Calculations on InGa5As3Sb3 (Cm) with PBEsol yield an elastic Debye temperature θD of 267.7 K.
Calculations on SnGe5N8 (R-3m) with MACE-MPA-0 (machine-learned potential) yield a min. optical phonon freq. at Γ (imag. as negative) of 124.9 cm-1.
With r2SCAN, we obtain for In3Ga3PAs5 (Pmm2) (-0.75% uniaxial strain along [001]) an atomic volume of 25 Å³ per atom.
With PBEsol, we obtain for ordered Sb0.5P1.5Al (P3m1) a density of electronic states g(E) within roughly 0.2 eV on either side of the Fermi level of 0.292 states/eV per atom.